Relaxed structures from a DFT study of NbAl3 (I4/mmm); D022 structure, under a constant hydrostatic tension of 2 GPa, in tension along [100]

They can include metastable forms, forms that only their symmetry keeps from distorting, and reference structures, such as a clean host or a free molecule. Many lattices were held, and may come from another functional.

The crystal (NbAl3), relaxed in r2SCAN with its tensile strain held at 1% and its other strains free, under a hydrostatic tension of 2 GPa:
{"group": "Immm", "cell": {"a": 3.838, "b": 3.889, "c": 8.609}, "sites": [["Al", "2c", 0, 0, 0.5], ["Al", "4j", 0, 0.5, 0.2502], ["Nb", "2a", 0, 0, 0]]}

The crystal (NbAl3), relaxed in r2SCAN with its tensile strain held at 2.5% and its other strains free, under a hydrostatic tension of 2 GPa:
{"group": "Immm", "cell": {"a": 3.819, "b": 3.947, "c": 8.599}, "sites": [["Al", "2c", 0, 0, 0.5], ["Al", "4j", 0, 0.5, 0.2506], ["Nb", "2a", 0, 0, 0]]}

The crystal (NbAl3), relaxed in r2SCAN with its tensile strain held at 5% and its other strains free, under a hydrostatic tension of 2 GPa:
{"group": "Immm", "cell": {"a": 3.79, "b": 4.043, "c": 8.586}, "sites": [["Al", "2c", 0, 0, 0.5], ["Al", "4j", 0, 0.5, 0.2512], ["Nb", "2a", 0, 0, 0]]}

The crystal (NbAl3), relaxed in r2SCAN with its tensile strain held at 7.5% and its other strains free, under a hydrostatic tension of 2 GPa:
{"group": "Immm", "cell": {"a": 3.762, "b": 4.139, "c": 8.581}, "sites": [["Al", "2c", 0, 0, 0.5], ["Al", "4j", 0, 0.5, 0.2519], ["Nb", "2a", 0, 0, 0]]}

The crystal (NbAl3), relaxed in r2SCAN with its tensile strain held at 10% and its other strains free, under a hydrostatic tension of 2 GPa:
{"group": "Immm", "cell": {"a": 3.733, "b": 4.236, "c": 8.582}, "sites": [["Al", "2c", 0, 0, 0.5], ["Al", "4j", 0, 0.5, 0.2526], ["Nb", "2a", 0, 0, 0]]}

The crystal (NbAl3), relaxed in r2SCAN with its tensile strain held at 12.5% and its other strains free, under a hydrostatic tension of 2 GPa:
{"group": "Immm", "cell": {"a": 3.701, "b": 4.332, "c": 8.592}, "sites": [["Al", "2c", 0, 0, 0.5], ["Al", "4j", 0, 0.5, 0.2534], ["Nb", "2a", 0, 0, 0]]}

The crystal (NbAl3), relaxed in r2SCAN with its tensile strain held at 15% and its other strains free, under a hydrostatic tension of 2 GPa:
{"group": "Immm", "cell": {"a": 3.651, "b": 4.428, "c": 8.622}, "sites": [["Al", "2c", 0, 0, 0.5], ["Al", "4j", 0, 0.5, 0.254], ["Nb", "2a", 0, 0, 0]]}

The crystal (NbAl3), relaxed in r2SCAN with its tensile strain held at 17.5% and its other strains free, under a hydrostatic tension of 2 GPa:
{"group": "Immm", "cell": {"a": 3.519, "b": 4.525, "c": 8.736}, "sites": [["Al", "2c", 0, 0, 0.5], ["Al", "4j", 0, 0.5, 0.2533], ["Nb", "2a", 0, 0, 0]]}

The crystal (NbAl3), relaxed in r2SCAN with its tensile strain held at 16.88% and its other strains free, under a hydrostatic tension of 2 GPa:
{"group": "Immm", "cell": {"a": 3.58, "b": 4.501, "c": 8.68}, "sites": [["Al", "2c", 0, 0, 0.5], ["Al", "4j", 0, 0.5, 0.2539], ["Nb", "2a", 0, 0, 0]]}

The crystal (NbAl3), relaxed in r2SCAN with its tensile strain held at 15.71% and its other strains free, under a hydrostatic tension of 2 GPa:
{"group": "Immm", "cell": {"a": 3.628, "b": 4.456, "c": 8.641}, "sites": [["Al", "2c", 0, 0, 0.5], ["Al", "4j", 0, 0.5, 0.254], ["Nb", "2a", 0, 0, 0]]}

The crystal (NbAl3), relaxed in r2SCAN with its tensile strain held at 16.25% and its other strains free, under a hydrostatic tension of 2 GPa:
{"group": "Immm", "cell": {"a": 3.608, "b": 4.476, "c": 8.657}, "sites": [["Al", "2c", 0, 0, 0.5], ["Al", "4j", 0, 0.5, 0.254], ["Nb", "2a", 0, 0, 0]]}

The crystal (NbAl3), relaxed in PBEsol with its tensile strain held at 1% and its other strains free, under a hydrostatic tension of 2 GPa:
{"group": "Immm", "cell": {"a": 3.831, "b": 3.883, "c": 8.608}, "sites": [["Al", "2c", 0, 0, 0.5], ["Al", "4j", 0, 0.5, 0.2502], ["Nb", "2a", 0, 0, 0]]}

The crystal (NbAl3), relaxed in PBEsol with its tensile strain held at 2.5% and its other strains free, under a hydrostatic tension of 2 GPa:
{"group": "Immm", "cell": {"a": 3.811, "b": 3.94, "c": 8.6}, "sites": [["Al", "2c", 0, 0, 0.5], ["Al", "4j", 0, 0.5, 0.2506], ["Nb", "2a", 0, 0, 0]]}

The crystal (NbAl3), relaxed in PBEsol with its tensile strain held at 5% and its other strains free, under a hydrostatic tension of 2 GPa:
{"group": "Immm", "cell": {"a": 3.78, "b": 4.036, "c": 8.589}, "sites": [["Al", "2c", 0, 0, 0.5], ["Al", "4j", 0, 0.5, 0.2514], ["Nb", "2a", 0, 0, 0]]}

The crystal (NbAl3), relaxed in PBEsol with its tensile strain held at 7.5% and its other strains free, under a hydrostatic tension of 2 GPa:
{"group": "Immm", "cell": {"a": 3.751, "b": 4.133, "c": 8.584}, "sites": [["Al", "2c", 0, 0, 0.5], ["Al", "4j", 0, 0.5, 0.252], ["Nb", "2a", 0, 0, 0]]}

The crystal (NbAl3), relaxed in PBEsol with its tensile strain held at 10% and its other strains free, under a hydrostatic tension of 2 GPa:
{"group": "Immm", "cell": {"a": 3.721, "b": 4.229, "c": 8.587}, "sites": [["Al", "2c", 0, 0, 0.5], ["Al", "4j", 0, 0.5, 0.2528], ["Nb", "2a", 0, 0, 0]]}

The crystal (NbAl3), relaxed in PBEsol with its tensile strain held at 12.5% and its other strains free, under a hydrostatic tension of 2 GPa:
{"group": "Immm", "cell": {"a": 3.678, "b": 4.325, "c": 8.605}, "sites": [["Al", "2c", 0, 0, 0.5], ["Al", "4j", 0, 0.5, 0.2534], ["Nb", "2a", 0, 0, 0]]}

The crystal (NbAl3), relaxed in PBEsol with its tensile strain held at 15% and its other strains free, under a hydrostatic tension of 2 GPa:
{"group": "Immm", "cell": {"a": 3.612, "b": 4.421, "c": 8.65}, "sites": [["Al", "2c", 0, 0, 0.5], ["Al", "4j", 0, 0.5, 0.2537], ["Nb", "2a", 0, 0, 0]]}

The crystal (NbAl3), relaxed in PBEsol with its tensile strain held at 13.75% and its other strains free, under a hydrostatic tension of 2 GPa:
{"group": "Immm", "cell": {"a": 3.645, "b": 4.373, "c": 8.628}, "sites": [["Al", "2c", 0, 0, 0.5], ["Al", "4j", 0, 0.5, 0.2536], ["Nb", "2a", 0, 0, 0]]}

The crystal (NbAl3), relaxed in PBEsol with its tensile strain held at 17.5% and its other strains free, under a hydrostatic tension of 2 GPa:
{"group": "Immm", "cell": {"a": 3.198, "b": 4.517, "c": 9.085}, "sites": [["Al", "2c", 0, 0, 0.5], ["Al", "4j", 0, 0.5, 0.2508], ["Nb", "2a", 0, 0, 0]]}

The crystal (NbAl3), relaxed in PBEsol with its tensile strain held at 16.25% and its other strains free, under a hydrostatic tension of 2 GPa:
{"group": "Immm", "cell": {"a": 3.546, "b": 4.469, "c": 8.703}, "sites": [["Al", "2c", 0, 0, 0.5], ["Al", "4j", 0, 0.5, 0.2532], ["Nb", "2a", 0, 0, 0]]}

The crystal (NbAl3), relaxed in PBEsol with its tensile strain held at 15.62% and its other strains free, under a hydrostatic tension of 2 GPa:
{"group": "Immm", "cell": {"a": 3.582, "b": 4.445, "c": 8.672}, "sites": [["Al", "2c", 0, 0, 0.5], ["Al", "4j", 0, 0.5, 0.2534], ["Nb", "2a", 0, 0, 0]]}

The crystal (NbAl3), relaxed in PBEsol with its tensile strain held at 14.48% and its other strains free, under a hydrostatic tension of 2 GPa:
{"group": "Immm", "cell": {"a": 3.626, "b": 4.401, "c": 8.639}, "sites": [["Al", "2c", 0, 0, 0.5], ["Al", "4j", 0, 0.5, 0.2536], ["Nb", "2a", 0, 0, 0]]}

The crystal (NbAl3), relaxed in RPBE with its tensile strain held at 1% and its other strains free, under a hydrostatic tension of 2 GPa:
{"group": "Immm", "cell": {"a": 3.882, "b": 3.935, "c": 8.723}, "sites": [["Al", "2c", 0, 0, 0.5], ["Al", "4j", 0, 0.5, 0.2502], ["Nb", "2a", 0, 0, 0]]}

The crystal (NbAl3), relaxed in RPBE with its tensile strain held at 2.5% and its other strains free, under a hydrostatic tension of 2 GPa:
{"group": "Immm", "cell": {"a": 3.863, "b": 3.993, "c": 8.713}, "sites": [["Al", "2c", 0, 0, 0.5], ["Al", "4j", 0, 0.5, 0.2506], ["Nb", "2a", 0, 0, 0]]}

The crystal (NbAl3), relaxed in RPBE with its tensile strain held at 5% and its other strains free, under a hydrostatic tension of 2 GPa:
{"group": "Immm", "cell": {"a": 3.833, "b": 4.091, "c": 8.703}, "sites": [["Al", "2c", 0, 0, 0.5], ["Al", "4j", 0, 0.5, 0.2513], ["Nb", "2a", 0, 0, 0]]}

The crystal (NbAl3), relaxed in RPBE with its tensile strain held at 7.5% and its other strains free, under a hydrostatic tension of 2 GPa:
{"group": "Immm", "cell": {"a": 3.805, "b": 4.188, "c": 8.699}, "sites": [["Al", "2c", 0, 0, 0.5], ["Al", "4j", 0, 0.5, 0.252], ["Nb", "2a", 0, 0, 0]]}

The crystal (NbAl3), relaxed in RPBE with its tensile strain held at 10% and its other strains free, under a hydrostatic tension of 2 GPa:
{"group": "Immm", "cell": {"a": 3.775, "b": 4.286, "c": 8.701}, "sites": [["Al", "2c", 0, 0, 0.5], ["Al", "4j", 0, 0.5, 0.2527], ["Nb", "2a", 0, 0, 0]]}

The crystal (NbAl3), relaxed in RPBE with its tensile strain held at 12.5% and its other strains free, under a hydrostatic tension of 2 GPa:
{"group": "Immm", "cell": {"a": 3.739, "b": 4.383, "c": 8.715}, "sites": [["Al", "2c", 0, 0, 0.5], ["Al", "4j", 0, 0.5, 0.2534], ["Nb", "2a", 0, 0, 0]]}

The crystal (NbAl3), relaxed in RPBE with its tensile strain held at 13.75% and its other strains free, under a hydrostatic tension of 2 GPa:
{"group": "Immm", "cell": {"a": 3.704, "b": 4.432, "c": 8.737}, "sites": [["Al", "2c", 0, 0, 0.5], ["Al", "4j", 0, 0.5, 0.2535], ["Nb", "2a", 0, 0, 0]]}

The crystal (NbAl3), relaxed in RPBE with its tensile strain held at 17.5% and its other strains free, under a hydrostatic tension of 2 GPa:
{"group": "Immm", "cell": {"a": 3.463, "b": 4.578, "c": 8.958}, "sites": [["Al", "2c", 0, 0, 0.5], ["Al", "4j", 0, 0.5, 0.2524], ["Nb", "2a", 0, 0, 0]]}

The crystal (NbAl3), relaxed in RPBE with its tensile strain held at 16.25% and its other strains free, under a hydrostatic tension of 2 GPa:
{"group": "Immm", "cell": {"a": 3.609, "b": 4.529, "c": 8.812}, "sites": [["Al", "2c", 0, 0, 0.5], ["Al", "4j", 0, 0.5, 0.2533], ["Nb", "2a", 0, 0, 0]]}

The crystal (NbAl3), relaxed in RPBE with its tensile strain held at 15.62% and its other strains free, under a hydrostatic tension of 2 GPa:
{"group": "Immm", "cell": {"a": 3.645, "b": 4.505, "c": 8.781}, "sites": [["Al", "2c", 0, 0, 0.5], ["Al", "4j", 0, 0.5, 0.2535], ["Nb", "2a", 0, 0, 0]]}

The crystal (NbAl3), relaxed in RPBE with its tensile strain held at 15% and its other strains free, under a hydrostatic tension of 2 GPa:
{"group": "Immm", "cell": {"a": 3.668, "b": 4.48, "c": 8.763}, "sites": [["Al", "2c", 0, 0, 0.5], ["Al", "4j", 0, 0.5, 0.2535], ["Nb", "2a", 0, 0, 0]]}
